First-principles data

PBE0@PBE predicts that tetragonal potassium hexachlorostannate (No. 128) (+1.5% uniaxial strain parallel to [001]) has a computed E_g of 4.9 eV.
DFT (r2SCAN) gives Li2MnN2 (P-3m1) (+1.5% uniaxial strain along [1-100], other dimensions held) a computed E_g of 1.2 eV.
LAK gives Sn2In3 (No. 69) (under biaxial strain of +2.4% in the (001) plane) a computed E_g of 0.0 eV.
hybrid DFT (HSE06) predicts that ordered W0.5Mo0.5SeTe (No. 156) (under 3 GPa) has a computed E_g of 0.8 eV.
optB88-vdW gives Ni4ZrSrP4 (No. 12) (under biaxial strain of -1.5% in the (100) plane) a computed E_g of 0.0 eV.
DFT-PBE gives Al5B2P7 (Imm2) (+3% biaxial strain in the (001) plane) a computed E_g of 0.8 eV.
r2SCAN+D3(BJ)-ATM gives ordered MgSe0.75S1.25 (No. 1) a computed E_g of 0.8 eV.
MS2 gives GaAl5N6 (No. 157) (-1.5% uniaxial strain parallel to [0001]) a computed E_g of 4.1 eV.
Experiment gives unstrained SrRuO3 (Pnma) a band gap of 0 eV (a metal, no gap). DFT (r2SCAN) predicts that SRO (SrRuO3) (No. 140) (under biaxial strain of -2% in the (001) plane) has a computed E_g of 0.0 eV.
DFT-PBE predicts that Nb8C5N (No. 65) has a computed E_g of 0.0 eV.
DFT (LDA) predicts that lanthanum hexaboride (LaB6) (No. 221) (under 7.5 GPa) has a computed E_g of 0.0 eV.
PBE0@PBE gives ZnMg2O3 (No. 139) (+1.6% uniaxial strain parallel to [100]) a computed E_g of 5.0 eV.